Si$_{3}$Ge:Sb (P-4m2, [Sb] = 1.9×10²⁰ cm⁻³, 0.521% of Si sites), ordered alloy, periodic array of neutral dopants, site beside 2 Si and 2 Ge, at the undoped r2SCAN lattice, a competing form, moved to the site beside 4 Si, site symmetry -42m by r²SCAN (remark: not checked against measurements) => ΔE relative to the preferred form with site symmetry mm2 0.08 eV, mean NN distance d$_{NN}$ of Sb 2.570 Å, Sb off-centering distance 0.00 Å
hydroxylated anatase TiO$_{2}$(001) with 4.7 terminal OH/nm², reaction O-H* + SiMe3(NMe2) → O-SiMe3* + HNMe2 (first ligand exchange), 1.28 nm² cell by RPBE//r2SCAN+rVV10 (remark: r2SCAN+rVV10 missed its lab check on barriers; a barrierless path may exist; a higher saddle may lie on the way; a lower path may exist; the saddle covers only a later part of the step; the saddle covers only part of the step) => reverse activation barrier measured from the adsorbed final state 1.50 eV
the aqueous oxidation of the Ge-Ge bond of GeH-Ge at a corner of a ten-atom cage cut from germanium and capped with H, as on a (111) face (a cluster model of germanium) by H2O2, 3 further explicit waters, etchant at 1 mol/L, one-step oxidation by PBE0-D3(BJ)/SMD//B3LYP-D4 (remark: this method missed its lab check) => relative Gibbs energy of the pre-reactive complex (25 °C, separated reactants as zero) 23.7 kJ/mol, Gibbs energy of the transition state relative to the separated reactants (2 Ge-O bonds form, Ge-Ge breaks, O-O breaks and 4 H transfers, 25 °C) 149.3 kJ/mol, free energy of the product complex with respect to the isolated reactants at 25 °C -301.2 kJ/mol
first intermediate in the aqueous oxidation of the Si-H bond of SiF3-H by H2O2 with F⁻, 3 further explicit waters, etchant at 1 mol/L, its parts already together, multistep oxidation; at this point: adduct by B3LYP-D4/C-PCM => Si–H(leaving group) distance 1.470 Å, Si–O bond distance (new bond) 1.719 Å, angle between the newly bound group and the leaving group at the reaction center 124 degrees
amorphous In-Ga oxide (In:Ga = 3:1), O atom (bonded to 4 In; 3.89 Å from the defect) at interstitial H (charge -1; as a hydroxyl; nearest metals Ga at 2.3 Å, In at 2.7 Å, In at 2.8 Å, In at 2.9 Å and In at 3.1 Å) by r²SCAN (remark: such values missed their lab check; a learned potential made the glass; metals trap two of the electrons, and in HSE06 such forms are almost never as stable as charge +1; includes a lasting rearrangement of the glass) => ¹⁷O quadrupolar coupling constant C_Q 1.75 MHz, η (EFG) 0.80
non-crystalline In-Zn oxide of metal composition In:Zn = 1:5, O atom (neighbours Zn at 1.90 Å (which has 3 O), Zn at 1.94 Å (4 O), Zn at 1.98 Å (4 O), Zn at 2.03 Å (4 O); 3.02 Å from the defect) at an O vacancy (charge 0; the missing O was bonded to 1 In and 3 Zn; nearest metals In at 2.1 Å, Zn at 2.2 Å, Zn at 2.5 Å, Zn at 2.7 Å and Zn at 3.1 Å) by r2SCAN ΔSCF (remark: not checked against measurements; a learned potential made the glass; it may ionize in a larger cell) => ΔBE(O 1s) relative to the O mean in the defect-free film 0.42 eV
H$_{2}$O$_{2}$(ads) on Cl-precovered Mo(110) with an Cl areal density of 8.9 × 10^14 cm⁻², 1.12 nm² cell by rev-vdW-DF2 (remark: this method missed its lab check on clean surfaces; an adsorbed state may be short-lived; only a state on top of the layer, and a chemisorbed one may have been missed) => E$_{ad}$ (negative = bound) -0.20 eV
2×1-reconstructed 3C-SiC(001) surface, otherwise covered by H, band of the Si-H stretch of SiH bonded to two C and Si (one mode per cell) beside the reacting site before the step C2H2(g) → C2H2* (at the two atoms of one dimer (bare Si and bare Si)), 1.5 nm² cell by PBEsol => mean length of the bonds involved in the stretch 1.498 Å
gas-phase ligand-exchange reaction TaH$_{3}$F$_{2}$ + BH$_{3}$ → TaH$_{4}$F + BH$_{2}$F by ωB97X-D3(BJ) => Ta–F bond distance (reacting bond, first reactant) 1.86 Å, Mayer bond order of the first reactant's reacting tantalum–fluorine bond 1.06, Hirshfeld partial charge on the Ta atom of the first reactant 0.73 e, B–H interatomic distance for the bond undergoing reaction in the second reactant 1.20 Å, Mayer's bond order for the reacting boron-hydrogen bond in the second-listed reactant 0.98, net atomic charge of B in the second reactant from Hirshfeld analysis 0.18 e
polar orthorhombic (Pca2_1) Hf$_{0.5}$Zr$_{0.5}$O$_{2}$, La on 6.25% of cation sites, Gd on 6.25% of cation sites, compensating O vacancies on 3.12% of O sites, stress-free, one quasi-random Hf14Zr14La2Gd2O62 cell, uniform polarization reversal with oxygen crossing the cation planes, through Pbcm by HSE06 on r2SCAN+rVV10 geometries (remark: not checked against measurements) => energy barrier for polarization reversal 183.5 meV per formula unit
S replacing Al at the coincidence heterointerface of RuAl(110) and the N-terminated (111) face of TiN, one solute atom per 1.64 nm², matched at 13:21 surface cells, rotated by 11.3°, TiN strained by 1.7% and -1.2% by r²SCAN (remark: not checked against measurements; an idealized interface, with no sites tried inside the TiN; the host has moments that may be an artifact; may not be fully relaxed) => segregation energy at the TiN fracture surface relative to substitutional solute in bulk RuAl (negative if favourable) 2.03 eV
gaseous Ta(NEtMe)2, name: bis(ethylmethylamido)tantalum by binary-encounter-Bethe (BEB) theory on G0W0 levels//ωB97X-D3(BJ) (remark: not checked against measurements) => total electron impact ionisation cross-section at 8 eV 1.75 Å², total electron impact ionisation cross-section at 10 eV 3.54 Å², total electron impact ionisation cross-section at 12 eV 5.33 Å², total electron impact ionisation cross-section at 15 eV 8.62 Å², total electron impact ionisation cross-section at 20 eV 15.1 Å², total electron impact ionisation cross-section at 30 eV 23.8 Å²
NH$_{2}$/NH-terminated β-Si$_{3}$N$_{4}$(0001) (6.0 NH$_{2}$ nm⁻², 6.0 NH nm⁻²), band of the N-H stretch of weakly hydrogen-bonded NH2 bonded to Hf and Si (the lower in wavenumber of 2 such; one mode per cell) at the reacting site after the step N-H* + HfBr4 → N-HfBr3* + HBr, 1.5 nm² cell by r2SCAN+rVV10 (remark: such values missed their lab check in r2SCAN+rVV10; the product may have lower forms) => harmonic frequency ω 3317 1/cm, harmonic freq. (deuterated, H → D) 2412 1/cm
adlayer of HfCp on Si-terminated HfSi(210) (axes b < c < a), 2.14 nm² cell by RPBE//rev-vdW-DF2 (remark: not checked against measurements; lies above a mixture of thinner and denser layers in rev-vdW-DF2) => ΔE$_{f}$ per adsorbate at 1.4 nm^-2 vs. Hf(s), CH$_{4}$(g), H$_{2}$(g), mean 5.80 eV, ΔE$_{f}$ per adsorbate at 1.9 nm^-2 vs. Hf(s), CH$_{4}$(g), H$_{2}$(g), mean 5.71 eV, ΔE$_{f}$ per adsorbate at 2.3 nm^-2 vs. Hf(s), CH$_{4}$(g), H$_{2}$(g), mean 5.89 eV, ΔE$_{f}$ per adsorbate at 2.8 nm^-2 vs. Hf(s), CH$_{4}$(g), H$_{2}$(g), mean 5.82 eV
decomposition of CH$_{3}$C(CH$_{2}$)NH$_{2}$* into CH$_{2}$C(CH$_{2}$)NH$_{2}$* and H* over Ni/Si-terminated NiSi(010) (lattice constants ordered b < a < c) by RPBE//rev-vdW-DF2 (remark: a much lower path may exist) => reaction barrier measured from the adsorbed reactant 1.38 eV, E$_{TS}$ relative to the gas-phase reactant 0.17 eV
AlN(10$\bar{1}$0) with one NH$_{2}$ adsorbed at each top-layer Al site and one H at each top-layer N site, Si atom (in SiH3; bonded to 3 H, and to N of the surface) of the adsorbed product of the step N-H* + SiH3(NiPr2) → N-SiH3* + HNiPr2, coverage 1.08 per nm² by r2SCAN+rVV10 (remark: the product may have lower forms) => shortest Si–H bond length 1.49 Å, largest bond length d(Si–H) 1.50 Å, r(Si_ads–N_surf) 1.72 Å, vertical offset Δz from the highest non-H atom of the pre-adsorption surface 1.4 Å
monoclinic HfO$_{2}$(001) hydroxylated to 7.6 bridged OH groups/nm², surface O atom (bonded to 2 Hf, and to Al of the adsorbate; 0.2 Å below the adsorbate-free surface's top heavy atom) beside intact adsorbed AlCl3, coverage 0.95 per nm² by PBEsol ΔSCF on r2SCAN+rVV10 geometries (remark: its lab check passed, but had no case like this; at best metastable, as a reacted form is lower) => O 1s core ionization energy (relative to the vacuum level of the surface with no adsorbate, calibrated using one experimental peak) 535.81 eV, XPS chemical shift of O 1s from the substrate component 0.40 eV
cubic NiAl intermetallic (Pm$\bar{3}$m), Sn randomly substituted for Al, 6.1 per 100 lattice sites, or 12% of the Al sites by r2SCAN on PBEsol geometries => rough proportion of the projected density of states (PDOS) at the Fermi energy due to nickel 88 %, rough proportion of the projected density of states (PDOS) at the Fermi energy due to aluminum 8 %, rough proportion of the projected density of states (PDOS) at the Fermi energy due to tin 4 %
hydroxylated (101) face of α-cristobalite SiO$_{2}$ with 4.9 OH nm⁻² present as single silanols, band of the symmetric C-H stretch of CH3 bonded to Si (3 modes per cell) at the reacting site before the step O-SiMe3* + Si2Cl6 → O-Si(SiCl3)Cl2* + SiMe3Cl (earlier: SiMe3(NMe2) binds at O-H and loses NMe2 as HNMe2; SiCl3 = trichlorosilyl), 1.6 nm² cell by r2SCAN+rVV10 (remark: not checked against measurements) => IR intensity per cell with the field normal to the surface 2.1 km/mol
amorphous mixed oxide of indium, gallium and zinc in the atomic proportions 4:1:1, H atom (neighbours Zn at 1.73 Å (which has 3 O), In at 1.92 Å (5 O); nearest O at 2.58 and 2.60 Å) at interstitial H (charge -1; as H on metal; nearest metals Zn at 1.7 Å, In at 1.9 Å, In at 3.1 Å, Zn at 3.2 Å and In at 3.2 Å) by r²SCAN (remark: such values missed their lab check, which had only other elements; a learned potential made the glass; usually not the lowest form at this charge) => NQCC C_Q for ²H 0.050 MHz, η (EFG) 0.35
ZB GaAs, Cu–S defect pair (Cu$_\text{Ga}$–S$_\text{As}$), in its lowest form at each charge by DD-r2SCAN => minimum principal component of the elastic dipole tensor for q = 0 (positive = expansive) -8.4 eV, middle principal value of the elastic dipole tensor P$_{ij}$ at q = 0 (positive = expands the crystal) -2.5 eV, largest principal value of the elastic dipole tensor in charge state 0 (positive for lattice expansion) -2.3 eV
cathodic half-reaction [VOF$_{4}$(H$_{2}$O)]⁻ + H⁺ + e⁻ → [VF$_{4}$(OH)(H$_{2}$O)]⁻ in aqueous medium by LC-ωPBE-D3(BJ)/SMD//B3LYP-D4 with no outer waters (remark: the same calculation in ωB97M-V/SMD missed its lab check; the method's mean absolute error on like measurements is 0.44 V) => E° vs SHE 0.72 V
borophosphosilicate glass with three B and two P to 14 Si (modelled as Si28B6P4O75), reaction B-O + H2S → B-SH + H-O of one molecule with one B-O bond, at one 1.36 Å bond picked for a low product, with the attacked B bonded to 3 O, and the leaving O to 1 B and 1 Si at an angle of 149° to the bond by transition-state theory on r2SCAN+rVV10 (remark: not checked against measurements; the glass is a bond-switching model; may be several orders of magnitude too high; no tunnelling or back reaction) => intrinsic rate constant at 25 °C with the molecule in place at the bond (log10 of the value in s⁻¹) -16.6, log10 of the reaction rate per bond in s⁻¹ at 25 °C, in equilibrium with the gas at 1 bar -19.6
non-crystalline Ga-Zn oxide of metal composition Ga:Zn = 2:1, Zn atom (bonded to 4 O at 1.88 to 2.37 Å), defect-free, quenched sample 5 by r²SCAN (remark: such values missed their lab check; a learned potential made the glass) => ⁶⁷Zn quadrupole coupling constant (C_Q) 38.7 MHz, η (EFG) 0.37